DFT results

Crystal	Functional	Remark	Result
non-crystalline tantalum zirconium bismuth oxide (Ta0.77Zr0.18Bi0.05O2.36)	r²SCAN with HSE06's shift	a learned potential made the glass	theoretical Tauc band gap 4.46 eV; RI at 633 nm 2.159
non-crystalline boron zinc titanium oxide (Zn/(B+Zn+Ti) = 0.39, Ti/(B+Zn+Ti) = 0.11)	r²SCAN with HSE06's shift	a learned potential made the glass	theoretical Tauc band gap 4.32 eV; RI at 633 nm 1.785
non-crystalline aluminum zirconium oxide (Zr/(Al+Zr) = 0.39)	r²SCAN with HSE06's shift	a learned potential made the glass	theoretical Tauc band gap 5.43 eV; RI at 633 nm 1.913
non-crystalline hafnium lanthanum silicon oxide (Hf0.79La0.14Si0.07O1.93)	r²SCAN with HSE06's shift	a learned potential made the glass	theoretical Tauc band gap 5.56 eV; RI at 633 nm 2.037
non-crystalline boron phosphorus oxide (P/(B+P) = 0.3)	r²SCAN with HSE06's shift	a learned potential made the glass	theoretical Tauc band gap 7.52 eV; RI at 633 nm 1.510
non-crystalline As-Se-Ag (47 at.% Se and 5 at.% Ag, balance As)	r²SCAN with HSE06's shift	a learned potential made the glass; this method failed a lab check: Tauc gap, between like materials	theoretical Tauc band gap 1.23 eV
non-crystalline Se-Ge-Sb-S (33 at.% Ge, 20 at.% Sb and 6 at.% S, balance Se)	r²SCAN with HSE06's shift	a learned potential made the glass; this method failed a lab check: Tauc gap, between like materials	theoretical Tauc band gap 0.749 eV
non-crystalline zirconium hafnium lanthanum silicon oxide (Hf/(Zr+Hf+La+Si) = 0.23, La/(Zr+Hf+La+Si) = 0.13, Si/(Zr+Hf+La+Si) = 0.08)	r²SCAN with HSE06's shift	a learned potential made the glass	theoretical Tauc band gap 5.36 eV; RI at 633 nm 2.090
non-crystalline Se-Ge-Sn (34 at.% Ge and 12 at.% Sn, balance Se)	r²SCAN with HSE06's shift	a learned potential made the glass; this method failed a lab check: Tauc gap, between like materials	theoretical Tauc band gap 1.08 eV
non-crystalline As-Te-Sb-Se (27 at.% Te, 21 at.% Sb and 14 at.% Se, balance As)	r²SCAN with HSE06's shift	a learned potential made the glass; this method failed a lab check: Tauc gap, between like materials	theoretical Tauc band gap 0.781 eV
non-crystalline hafnium aluminum lutetium lanthanum oxide (Al/(Hf+Al+Lu+La) = 0.23, Lu/(Hf+Al+Lu+La) = 0.21, La/(Hf+Al+Lu+La) = 0.15)	r²SCAN with HSE06's shift	a learned potential made the glass	theoretical Tauc band gap 5.51 eV; RI at 633 nm 1.971
non-crystalline Si-doped HfO2 (15 cation % Si)	r²SCAN with HSE06's shift	a learned potential made the glass	theoretical Tauc band gap 5.69 eV; RI at 633 nm 1.984
non-crystalline hafnium aluminum germanium zirconium oxide (Al/(Hf+Al+Ge+Zr) = 0.21, Ge/(Hf+Al+Ge+Zr) = 0.19, Zr/(Hf+Al+Ge+Zr) = 0.12)	r²SCAN with HSE06's shift	a learned potential made the glass	theoretical Tauc band gap 5.36 eV; RI at 633 nm 1.996
non-crystalline lanthanum hafnium oxide (Hf/(La+Hf) = 0.3)	r²SCAN with HSE06's shift	a learned potential made the glass	theoretical Tauc band gap 5.22 eV; RI at 633 nm 2.068
non-crystalline Sb-As-Te-Se (27 at.% As, 27 at.% Te and 14 at.% Se, balance Sb)	r²SCAN with HSE06's shift	a learned potential made the glass; this method failed a lab check: Tauc gap, between like materials	theoretical Tauc band gap 0.698 eV
non-crystalline Se-In-Ge (6 at.% In and 5 at.% Ge, balance Se)	r²SCAN with HSE06's shift	a learned potential made the glass; this method failed a lab check: Tauc gap, between like materials	theoretical Tauc band gap 1.39 eV
non-crystalline hafnium silicon bismuth oxide (Si/(Hf+Si+Bi) = 0.18, Bi/(Hf+Si+Bi) = 0.15)	r²SCAN with HSE06's shift	a learned potential made the glass	theoretical Tauc band gap 4.63 eV; RI at 633 nm 2.041
amorphous Ti41Al40Hf19 oxide	r²SCAN with HSE06's shift	a learned potential made the glass	theoretical Tauc band gap 4.25 eV; RI at 633 nm 2.051
non-crystalline Te-Ge-Se (45 at.% Ge and 5 at.% Se, balance Te)	r²SCAN with HSE06's shift	a learned potential made the glass; this method failed a lab check: Tauc gap, between like materials	theoretical Tauc band gap 0.251 eV
non-crystalline Zr-Ti-O (cation ratio Zr:Ti = 66:34)	r²SCAN with HSE06's shift	a learned potential made the glass	theoretical Tauc band gap 4.35 eV; RI at 633 nm 2.250
non-crystalline ZrHfON (21 at.% Zr, 15.2 at.% Hf, 46.6 at.% O and 17.2 at.% N)	r²SCAN with HSE06's shift	a learned potential made the glass	theoretical Tauc band gap 3.68 eV; RI at 633 nm 2.369
non-crystalline tin zinc aluminum oxide (Sn0.8Zn0.12Al0.08O1.84)	r²SCAN with HSE06's shift	a learned potential made the glass	theoretical Tauc band gap 2.31 eV; RI at 633 nm 2.056
amorphous Hf82Mg10Ti8 oxide	r²SCAN with HSE06's shift	a learned potential made the glass	theoretical Tauc band gap 4.62 eV; RI at 633 nm 2.105
non-crystalline SiAlON (22.9 at.% Si, 16.6 at.% Al, 39.9 at.% O and 20.6 at.% N)	r²SCAN with HSE06's shift	a learned potential made the glass	theoretical Tauc band gap 5.17 eV; RI at 633 nm 1.751